DFT results

Q: What does B2GP-PLYP-D3(BJ)//ωB97X-D3(BJ) give for gaseous ZnMe2(SMe2) (name: (dimethyl sulfide)dimethylzinc) (remark: not checked against measurements; the ion is at best metastable; a dipole-bound anion wouldn't show in this basis)?
A: The adiabatic electron affinity for forming the anion as weakly bound fragments is 0.02 eV.

Task: estimate the r²SCAN result for Pb at the Σ7 (321)[-111] symmetric tilt grain boundary in fcc Al (one solute atom per 1.19 nm²) (remark: only its sign was checked against measurements).
Answer: solute-induced change in the work of separation per solute atom in the Rice-Wang model, lowest-energy site on either fracture surface (negative = embrittling) -1.25 eV and change in work of separation per area, solute in the most favourable surface site on either side of the fracture -0.17 J m-2

Q: What does r2SCAN ΔSCF on r2SCAN+rVV10 geometries give for a C atom (in a molecule with no bond to the surface; bonded to 3 C and Hf; one of 2 alike) of intact adsorbed Hf(MeCp)2Me(OMe) on α-cristobalite SiO2(101) surface with 4.9 single silanol groups per nm² (adsorption density 0.61 nm⁻²) (remark: its lab check passed, but had no case like this)?
A: The C 1s core-level binding energy (CLBE, from the surface's pre-adsorption vacuum level, aligned to one measured peak) is 290.13 eV.

Task: estimate the rev-vdW-DF2 result for Ti(NH2)Br4* on N/Ti-terminated TiN(100).
Answer: N-H bond length of the adsorbed species 1.02 Å

Q: What does r2SCAN with half a core hole give for an O atom (neighbours Zn at 2.05 Å (which has 4 O), In at 2.07 Å (6 O), In at 2.12 Å (6 O)) in amorphous In-Ga-Zn oxide (In:Ga:Zn = 4:1:1) (defect-free, quenched sample 4, 1 eV broadening, energy scale calibrated to ZnO's measured peak) (remark: not checked against measurements; a learned potential made the glass)?
A: The oxygen K-edge photoabsorption cross section at peak 1 of 4 is 1.39 Mb, the O K-edge absorption cross section at the 2nd of 4 peaks is 0.65 Mb, the oxygen K-edge X-ray absorption cross section at peak 3 of 4 is 0.65 Mb and the peak absorption cross section σ_peak at the oxygen K edge (4th peak out of 4) is 0.62 Mb.

Task: estimate the HSE06 result for a vacancy of Sn in rutile SnO2 (P42/mnm) (charge -2, spin 1, about Ci symmetry, nucleus: O with 2 Sn at 2.07 to 2.10 Å, with the most spin, mean of 2 alike) (remark: this charge is never the stable one).
Answer: atomic p spin population ρp (PAW sphere) 0.726 electrons

Task: estimate the ωB97M-V//ωB97X-D3(BJ) result for the protonolysis reaction MoO2Br2(g) + N2H4(g) → MoO2(NH2NH)Br(g) + HBr(g) (remark: this method missed its lab check on transition metals' reaction enthalpies).
Answer: enthalpy change of the reaction at 298 K 14.0 kJ mol⁻¹, Gibbs free energy of reaction at 100 °C and 1 bar 19.1 kJ mol⁻¹, Gibbs free energy of reaction at 200 °C and 1 bar 20.3 kJ mol⁻¹, Gibbs free energy of reaction at 300 °C and 1 bar 21.2 kJ mol⁻¹ and Gibbs free energy of reaction at 400 °C and 1 bar 21.9 kJ mol⁻¹

Task: estimate the r2SCAN with HSE06 band edges result for Ca-site W (W_{Ca}) in fluorite CaF2 (remark: a further charge may be stable; the carriers may be the host's own; a charge may not be stable).
Answer: highest stable charge state 4 e

Task: estimate the r2SCAN+rVV10 result for a free-standing TiO2(001) thin film (rutile, P42/mnm, 10 cation layers) (2×2 in-plane cell, uptake of 2 H2O per face per 84 Å²) (remark: not checked against measurements).
Answer: ⟨M–O⟩ bond length of 2-coordinated surface O atoms 1.83 Å, avg. Bader charge of surface O (CN = 2) -1.10 e, mean surface M–(μ_1-OH) distance 1.83 Å and average q_Bader of surface OH bound to 1 cation -0.57 e

Task: estimate the r2SCAN on r2SCAN+rVV10 geometries result for an O atom (bonded to H and P; donating an H bond to O; O-P 1.56 Å) of intact adsorbed BuPO3H2 on hydroxylated (-111) surface of monoclinic HfO2 with 2.3 terminal and 2.3 bridging OH groups per nm² (adsorption density 0.76 nm⁻²) (remark: at best metastable, as a reacted form is lower).
Answer: net Bader charge of the oxygen atom in the ground state -1.49 e, O Bader charge (core-hole state, incl. hole charge) -0.86 e and screening electrons gained by the adsorbate with the core hole (Bader count, which overstates charge transfer) 0.15

Q: What does ωB97M-V/SMD//B3LYP-D4 with no outer waters give for [Zr(H3SiO4)2(OH)2(H2O)3](aq) (pentagonal bipyramidal, singlet, ligand bound by 2 O, protonated at O ×6; ligand, in any protonation state: silicate)?
A: The intrinsic atomic orbital partial charge on zirconium is 1.71 e, the average IAO charge per H3SiO4 ligand is -0.61 e, the mean q_IAO per OH ligand is -0.46 e, the mean IAO charge of the aqua ligands is 0.14 e and the intrinsic atomic orbital (IAO) charge of the most positive hydrogen is 0.433 e.

Task: estimate the r2SCAN+rVV10 result for a T-phase (P4mm) PbZr0.5Ti0.5O3 (001) layer between two grounded Al (001) contacts (17 cation planes thick, ending in (Zr,Ti)O2, ordered alloy, fcc Al strained to fit the film, abrupt single-domain model) (remark: not checked against measurements; carriers spilled into the film in r2SCAN+rVV10, so barriers and fields reflect a pinned band edge, not the interface).
Answer: electric field across the film thickness (negative when opposing the polarisation) 2.6 MV/cm

Q: What does HISS + transition-state theory with r2SCAN prefactors give for oxygen vacancy in amorphous In–Ga–Zn–O (In:Ga:Zn = 1:4:1) (realization no. 4 of the 174-atom cell) (remark: a learned potential made the glass; not checked against measurements)?
A: The activation energy for defect diffusion (charge +2, 100–400 °C) is 1.38 eV and the Arrhenius pre-exponential of the diffusivity as log10(D0 in cm²/s), q = +2, T = 100–400 °C is -1.1.

Q: What does ωB97M-V/SMD//B3LYP-D4 with 12 explicit outer waters give for [As(H2PO4)(OH)2](aq) (trigonal pyramidal, singlet, ligand bound by 1 phosphoryl O, protonated at phosphoryl O ×2; ligand, in any protonation state: phosphate)?
A: The net intrinsic atomic orbital charge of the outer-sphere water molecules is 0.08 e.

Task: estimate the PBEsol on r2SCAN+rVV10 geometries result for a (001)-oriented SrRuO3/P4mm-BaTiO3/SrRuO3 heterostructure with SrO-terminated electrodes under short-circuit boundary conditions (17 cation planes thick, ending in TiO2, cubic perovskite SrRuO3 strained to fit the film, abrupt single-domain model, with Zr in place of all the outermost cations at its top interface) (remark: not checked against measurements).
Answer: energy difference between polarization states (up minus down) 0.01 J m-2

Task: estimate the LDA result for substitutional Co on Ni sites at the Σ3 (112)[1-10] STGB in CsCl-structured NiAl (2.49 at/nm² of solute) (remark: the solute's site lies off the boundary plane; the functionals differ on the solute's moment).
Answer: moment on the Co solute atom 0.00 Bohr magnetons

Task: estimate the transition-state theory on optB88-vdW//r2SCAN+rVV10 result for the reaction O-H* + Ru(tmm)(CO)3 → O-Ru(CO)3(tmm·H)* (Ru(tmm)(CO)3 = tricarbonyl(trimethylenemethane)ruthenium) at a full inhibitor layer of acetic acid (bound by AcOH + OH* → C2H3O2* + H2O; 3.9 per nm²), less one molecule per cell, on amorphous Ta2O5 with 4.7 OH per 100 Å² of surface (surface cell area 1.27 nm², p = 10 Pa) (remark: not checked against measurements; one patch of a glass that a learned potential made; the slab has a lower form; with estimated vibrations).
Answer: Arrhenius Ea of the reaction from the adsorbed state at 250 °C 0.98 eV, log10 of the rate constant from the adsorbed state in s⁻¹ at 250 °C 3.2, log kb (base 10, backward reaction, s⁻¹) at 250 °C 7.3 and log10 of the forward turnover frequency in s⁻¹ at 250 °C, neglecting the reverse reaction 2.0

Task: estimate the HSE06 result for Si-site Sb (Sb_{Si}) in α-Si3N4 (6c site, 4-fold coordinated by nitrogen, average site–N distance 1.74 Å) (remark: the host's gap may be too narrow; this method missed its lab check).
Answer: (1+/1-) level relative to the valence band maximum 3.16 eV and (1+/1-) level's depth below the conduction band minimum 2.97 eV

Q: What does B2GP-PLYP-D3(BJ)//ωB97X-D3(BJ) give for the gas-phase ion-pair formation e⁻ + AlCpH → AlH⁺ + Cp⁻ + e⁻ (remark: not checked against measurements)?
A: The thermochemical reaction threshold ΔE(0 K) is 8.42 eV.

Task: estimate the transition-state theory on rev-vdW-DF2//r2SCAN+rVV10 result for the reaction HfCl4 → HfCl3* + Cl* at a full inhibitor layer of (dimethylamino)dimethyl(octyl)silane (bound by SiMe2(nOct)(NMe2) → SiC12H28N* + ½ H2; 1.3 per nm²), less one molecule per cell, on clean Cu(111) (surface cell area 1.48 nm², p = 10 Pa) (remark: not checked against measurements; the product can fall back, so it assumes a further step that takes 1 s; with estimated vibrations).
Answer: log10 of net reaction events per site per second at 150 °C, disregarding competing reactions -2.1, log10 of net reaction events per site per second at 250 °C, disregarding competing reactions -3.4 and log10 of net reaction events per site per second at 350 °C, disregarding competing reactions -4.8

Q: What does r2SCAN+rVV10 give for a Pca2_1 Hf0.5Zr0.5O2 (111) slab in vacuum (5 cation layers) (c as the polar axis, Hf layers alternating with Zr layers, each surface carrying 5 adsorbed H2O per 45 Å²) (remark: not checked against measurements)?
A: The average bond distance in metal layer 1 counting from the positively polarised surface is 2.129 Å, the average bond distance in metal layer 2 counting from the positively polarised surface is 2.130 Å, the average bond distance in metal layer 3 counting from the positively polarised surface is 2.130 Å, the average bond distance in metal layer 4 counting from the positively polarised surface is 2.129 Å and the average bond distance in metal layer 5 counting from the positively polarised surface is 2.135 Å.

Q: What does r2SCAN+rVV10 give for ZnEt2 adsorbed on AlN(0001), with NH2 on three in four of the top Al atoms and NH3 on the rest (non-dissociative adsorption, θ = 1.00 nm⁻²) (remark: the slab has an unscreened polarization field)?
A: The net Bader charge of the adsorbate is -0.03 e and the vacuum energy level shift on adsorption is 0.30 eV.

Task: estimate the ωB97M-V//PBE0-D3(BJ) result for the gas-phase reaction AlH(CH3)I → AlH(CH3) + I (remark: not checked against measurements).
Answer: reaction enthalpy ΔrH at T = 298 K 355.2 kJ mol⁻¹

Q: What does HSE06 on r2SCAN+rVV10 geometries give for polar orthorhombic (Pca21) ZrO2 with La on 3.12% of the cation sites and F on 1.56% of the anion sites (stress-free, one quasi-random Zr31LaO63F cell, lowest unconstrained path found for polarization reversal in 32 formula units) (remark: not checked against measurements; its saddle is one of uniform reversal)?
A: The energy barrier to polarisation reversal, ΔEb is 36.2 meV per formula unit.